crystal & space group & case & theory & remark & result \\
\hline
IrAl & Pm3̄m & freestanding [110]-oriented nanowire, 0.8 nm in diameter,, Al₈Ir₈ per period, 16 atoms in total & r²SCAN & this method missed its lab check on elements' work functions & electron work function 4.50 eV \\
CoAl & Pm-3m & free-standing 0.41 nm thick (111) film, 5 atomic layers, both faces Al-terminated & GGA-PBEsol & this method missed its lab check on elements' work functions & electron work function 4.61 eV \\
IrSi & Pnma & freestanding [100]-oriented nanowire, 0.44 nm in diameter,, Ir₃Si₃ per period, 6 atoms in total & r²SCAN & this method missed its lab check on elements' work functions; partly reconstructed from the ideal cut; magnetic here, unlike the bulk, perhaps spuriously; counted from a Fermi level inside its gap & electron work function 4.53 eV \\
adsorbed Al(CH₃) on the (111) surface of molybdenum & - & cell cross-section 1.2 nm^2 & rev-vdW-DF2 & - & eΦ at an adsorbate coverage of 0.8 per nm² 4.08 eV; mean Bader partial charge summed over each adsorbate, at 0.8 adsorbates per square nanometer 0.19 e; eΦ at an adsorbate coverage of 2.5 per nm² 3.85 eV; mean Bader partial charge summed over each adsorbate, at 2.5 adsorbates per square nanometer 0.20 e; eΦ at an adsorbate coverage of 4.2 per nm² 3.77 eV; mean Bader partial charge summed over each adsorbate, at 4.2 adsorbates per square nanometer 0.26 e \\
C adlayer on the Si-terminated Mo₃Si(110) surface & - & cell cross-section 1.35 nm^2 & rev-vdW-DF2 & lies above a mixture of thinner and denser layers in rev-vdW-DF2 & eΦ at an adsorbate coverage of 3.0 per nm² 5.18 eV; mean Bader partial charge summed over each adsorbate, at 3.0 adsorbates per square nanometer -1.44 e \\
adsorbed CH₃ on the Ni-terminated (100) surface of δ-Ni₂Si (axis setting b < a < c) & - & cell cross-section 1.05 nm^2 & rev-vdW-DF2 & the surface itself rearranges & eΦ at an adsorbate coverage of 11.5 per nm² 4.39 eV; mean Bader partial charge summed over each adsorbate, at 11.5 adsorbates per square nanometer -0.39 e \\
coherently strained W on Zr(0001) & - & film thickness of 3 monolayers & r2SCAN+rVV10 & the slab's magnetism may be an artefact & E_vac − E_F 4.18 eV; shortest bond from the contact layer to a substrate Zr atom 2.85 Å; magnitude of the Hirshfeld spin population N↑ − N↓ per atom in the top layer 0.00 μ_B; top-layer d-band centroid relative to the Fermi energy 0.18 eV \\
adlayer of dmap on Al-terminated θ-CuAl2(001) & - & 1.83 nm² cell, dmap: 1-dimethylamino-2-propoxide & rev-vdW-DF2 & - & eΦ at an adsorbate coverage of 0.5 per nm² 3.16 eV; mean Bader partial charge summed over each adsorbate, at 0.5 adsorbates per square nanometer -1.04 e; eΦ at an adsorbate coverage of 1.1 per nm² 2.50 eV; mean Bader partial charge summed over each adsorbate, at 1.1 adsorbates per square nanometer -1.07 e; eΦ at an adsorbate coverage of 1.6 per nm² 2.04 eV; mean Bader partial charge summed over each adsorbate, at 1.6 adsorbates per square nanometer -1.10 e \\
H adsorbed on clean Cu(111), coverage 27.3 nm⁻² & - & 0.66 nm^2 surface supercell & r2SCAN+rVV10 & a rebuilt layer, which a real surface needn't reach; this method missed its lab check on level shifts & φ 4.76 eV; work function change upon surface modification -0.19 eV \\
overlayer of C atoms on C49-TiSi₂(021) (Si termination, a < c < b) & - & cell cross-section 1.36 nm^2 & rev-vdW-DF2 & the surface itself rearranges & eΦ at an adsorbate coverage of 9.6 per nm² 4.64 eV; mean Bader partial charge summed over each adsorbate, at 9.6 adsorbates per square nanometer -2.30 e; eΦ at an adsorbate coverage of 11.1 per nm² 4.69 eV; mean Bader partial charge summed over each adsorbate, at 11.1 adsorbates per square nanometer -2.26 e \\
adsorbed CH₃ on the (0001) surface of ruthenium & - & cell cross-section 1.02 nm^2 & rev-vdW-DF2 & - & eΦ at an adsorbate coverage of 1.0 per nm² 4.92 eV; mean Bader partial charge summed over each adsorbate, at 1.0 adsorbates per square nanometer -0.29 e; eΦ at an adsorbate coverage of 2.9 per nm² 4.31 eV; mean Bader partial charge summed over each adsorbate, at 2.9 adsorbates per square nanometer -0.31 e; eΦ at an adsorbate coverage of 3.9 per nm² 4.04 eV; mean Bader partial charge summed over each adsorbate, at 3.9 adsorbates per square nanometer -0.32 e \\
RhSi & P213 & free-standing 0.86 nm diameter [110] nanowire, 30 atoms per repeat, as Rh15Si15 & PBEsol on rescaled r2SCAN geometries & this method missed its lab check on elements' work functions & electron work function 4.78 eV \\